First-principles data

1. Si2CGe(010) (space group Cm, #8), 10.0 Å film: r²SCAN+rVV10 IP 4.9 eV
2. K3TiTa2O9 (space group P-3m1), neutral Ti on the K site (site 1 of 2), calculated in a cell of 30 atoms: HSE D(E) averaged from about 0.4 eV below to about 0.4 eV above EF 0.095 states/eV per atom
3. gamma-Nb4N3 (space group I4/mmm, #139), Zn_Nb defect (5-fold site), 1 in 20: SevenNet-0 (machine-learned potential) substitution energy 2.6 eV
4. Li5CuO4(100) (space group P-1, #2), 6.6 Å film: PBEsol+U+D3(BJ) (remark: doubtful: it includes the strain energy of another functional's geometry) specific surface energy 1.2 J/m²
5. Hf3S4Te2 (space group C2/m), Bi substituting for Hf (5-fold site), 1 in 9: rev-vdW-DF2 (remark: doubtful: the average over energy may be far from the value at the Fermi level itself, and can even change the other way) D(E) averaged from about 0.4 eV below to about 0.4 eV above EF 0.147 states/eV per atom
6. ordered MoS1.5Se0.5 (space group R3m, #160), neutral V_Mo defect (site 4 of 4), 36-atom cell: HSE06+D3(BJ) calculated ε(lowest unoccupied) − ε(highest occupied) 0.000 eV
7. MgHfPt2Bi2 (space group Fdd2), Nb substituting for Hf, 1 in 4: SOGGA (remark: doubtful: it includes the strain energy of another functional's geometry) substitution energy 1.7 eV
8. ScCoTiSi2 (space group C2/m), Fe substituting for Co, 1 in 6: r²SCAN unit cell dimension a 9.528 Å, b lattice parameter 3.882 Å, c-axis length 9.190 Å, average bond length at the dopant site (4 nearest neighbors) 2.260 Å, relative variation of the volume per atom 0.121 %
9. ordered ZrS0.5Se1.5 (space group Pmn2_1, #31): r²SCAN+D3(BJ) mh* (harmonic average over directions) 0.313 m0
10. double perovskite MgLa2GeO6, Re_Ge defect, 1 in 4: r²SCAN total spin magnetic moment of the cell 3 Bohr magnetons
11. Ca4AuAg2In (space group R-3m, #166), Ga_Au defect, 1 in 4: GGA-PBEsol D(E) averaged from about 0.4 eV below to about 0.4 eV above EF 0.607 states/eV per atom
12. α-YSF(100), 9.3 Å film: r²SCAN+D3(BJ)+SOC IP 5.7 eV
13. YNiF5 (space group C2/c), (110) surface, 10.1 Å film: BEEF-vdW (remark: not the ground state) IP 7.6 eV
14. BaScAuS3(010) (space group P2_1/m, #11), 9.8 Å film: r²SCAN specific surface energy 0.5 J/m²
15. K2BF6 (space group Cm): BEEF-vdW D(E) averaged from about 0.4 eV below to about 0.4 eV above EF 0.297 states/eV per atom
16. K2TiFeO6 (space group P4mm, #99): GGA-PBEsol D(E) averaged from about 0.4 eV below to about 0.4 eV above EF 0.291 states/eV per atom, spin polarization near EF 19.43 %, maximum site-projected spin moment 1.910 Bohr magnetons